| crystal | symmetry | case | method | result |
|---|---|---|---|---|
| BaMgVF6 | C2, no. 5 | - | r²SCAN+U | theoretical density 3.94 g/cm³; energy relative to the most stable decomposition products 30 meV per atom |
| In2Ta2O5 | C2/m, no. 12 | - | r2SCAN | theoretical density 5.76 g/cm³; energy relative to the most stable decomposition products 334 meV per atom; cohesion energy 5.95 eV atom⁻¹; N(EF) 0.33 per eV per atom |
| Ca2Pd2O5 | P21/m | - | r2SCAN | theoretical density 5.64 g/cm³; energy relative to the most stable decomposition products 76 meV per atom; cohesion energy 4.70 eV atom⁻¹ |
| Mn2NbSi | Fm-3m, no. 225 | - | r²SCAN+rVV10 | theoretical density 7.77 g/cm³; energy relative to the most stable decomposition products 204 meV per atom; cohesion energy 4.90 eV atom⁻¹; N(EF) 0.67 per eV per atom |
| NaSrTiRuO6 | F-43m | - | r2SCAN | theoretical density 5.09 g/cm³; cohesion energy 5.51 eV atom⁻¹; N(EF) 0.053 per eV per atom |
| ZnNiRuO4 | Imm2, no. 44 | - | r²SCAN+U | theoretical density 6.42 g/cm³; energy relative to the most stable decomposition products 16 meV per atom; N(EF) 0.08 per eV per atom |
| Ti8Cu3Te | C2/m, no. 12 | - | optB86b-vdW | theoretical density 6.07 g/cm³; N(EF) 0.80 per eV per atom |
| La2MgS4 | I-42d, no. 122 | - | r²SCAN+rVV10 | theoretical density 4.50 g/cm³; cohesion energy 5.43 eV atom⁻¹ |
| InSiPS2 | Cc, no. 9 | - | r²SCAN+rVV10 | theoretical density 3.47 g/cm³; energy relative to the most stable decomposition products 76 meV per atom; cohesion energy 3.95 eV atom⁻¹ |
| BaNi2SiO6 | C2/m, no. 12 | - | r²SCAN+U | theoretical density 5.14 g/cm³; energy relative to the most stable decomposition products 63 meV per atom; N(EF) 0.06 per eV per atom |
| Zr5FeAu2 | R-3m, no. 166 | - | r2SCAN | theoretical density 9.40 g/cm³; energy relative to the most stable decomposition products 149 meV per atom; cohesion energy 5.23 eV atom⁻¹; N(EF) 0.74 per eV per atom |
| Mg3HfO5 | P-1 | - | r2SCAN | theoretical density 5.86 g/cm³; energy relative to the most stable decomposition products 42 meV per atom; cohesion energy 6.06 eV atom⁻¹ |
| CaHfO | P-3m1, no. 164 | - | r2SCAN | theoretical density 7.73 g/cm³; energy relative to the most stable decomposition products 48 meV per atom; cohesion energy 5.86 eV atom⁻¹; N(EF) 0.24 per eV per atom |
| Mg8CuAs6 | P31m, no. 157 | - | r2SCAN | theoretical density 3.82 g/cm³; energy relative to the most stable decomposition products 73 meV per atom; cohesion energy 2.96 eV atom⁻¹; N(EF) 0.33 per eV per atom |
| Mg3NTe2 | P-3m1 | - | r²SCAN+rVV10 | theoretical density 4.90 g/cm³; energy relative to the most stable decomposition products 307 meV per atom; cohesion energy 3.19 eV atom⁻¹; N(EF) 0.17 per eV per atom |
| AuIr4Te10 | C2/m, no. 12 | non-spin-polarized | r²SCAN+rVV10 | theoretical density 9.99 g/cm³; cohesion energy 4.25 eV atom⁻¹; N(EF) 0.181 per eV per atom |